DFT results

Formula  Case  Functional  Remark  Local s spin magnetization inside the PAW sphere [electrons]  Spin-up minus spin-down p occupancy of the atom's PAW sphere [electrons]  d-orbital spin population in the atom's PAW sphere [electrons]
InGaZnO$_4$ (amorphous)  In atom (neighbours O at 2.08, 2.28, 2.31, 2.38 and 2.47 Å; nearest metal Zn at 2.92 Å; 2.24 Å from the defect) with the most spin in its sphere at an O vacancy holding two H (charge +1; as one H on metal and a hydroxyl; the missing O was bonded to 1 In and 2 Ga; nearest metals Ga at 2.0 Å, Ga at 2.2 Å, In at 2.3 Å, Zn at 2.9 Å and Zn at 3.0 Å)  r²SCAN  a learned potential made the glass; it may ionize in a larger cell; this form is never the stable one in HSE06  0.181  0.058  -0.001